- ruthenium–thallium neutral-atom pair in isolation, lowest state identified, atoms colliding head-on, vs. initial relative kinetic energy: scalar-relativistic CCSD(T) (remark: not checked against measurements; lacks spin-orbit coupling, which matters here) classical turning point at 1 eV 2.068 Å, classical turning point at 3 eV 1.972 Å, classical turning point at 100 eV 1.250 Å
- an isolated pair of neutral Lu and Re atoms, lowest electronic state found, head-on collision, by centre-of-mass energy: scalar-relativistic LDA (remark: not checked against measurements; lacks spin-orbit coupling, which matters here) classical turning point at 1 eV 1.767 Å, classical turning point at 3 eV 1.704 Å, classical turning point at 10 eV 1.569 Å, classical turning point at 30 eV 1.398 Å, classical turning point at 100 eV 1.177 Å